First-principles data

YTlNa2Cl6 (R-3, rhombohedral) was studied in r2SCAN+rVV10, where its average volume per atom equals 29.2 Å^3/atom.
V2Rb3F7 (I4/mmm, tetragonal) was studied in r2SCAN+U, where its average volume per atom equals 16.2 Å^3/atom.
Within r2SCAN+rVV10, UMgK2S4 (P2/m, monoclinic) is found to have an average volume per atom of 24.6 Å^3/atom.
Within r2SCAN+U, CeNaF4 (I41/amd, tetragonal) is found to have an average volume per atom of 14.7 Å^3/atom.